amorphous InGaZnO4 generated with a cooling rate of 3 K/ps, Zn atom (neighbours O at 1.91, 1.99, 2.09 and 2.26 Å; H at 1.81 Å; nearest metal Zn at 2.81 Å; 1.81 Å from the defect) at an O vacancy holding one H (charge +1; as H on metal; the missing O was bonded to 2 In, 1 Ga and 1 Zn; nearest metals In at 2.1 Å, Zn at 2.2 Å, Ga at 2.2 Å, In at 2.8 Å and Ga at 3.3 Å) / r2SCAN (remark: not checked against measurements; a learned potential made the glass; includes a lasting rearrangement of the glass; without the cell's charged background, about 0.2 eV higher per unit of positive charge; with the core hole its sign may differ) / initial-state Zn 1s binding-energy shift (relative to its element's mean in the defect-free film): 0.14 eV / initial-state Zn 1s binding-energy shift (relative to the same atom without the defect): 0.05 eV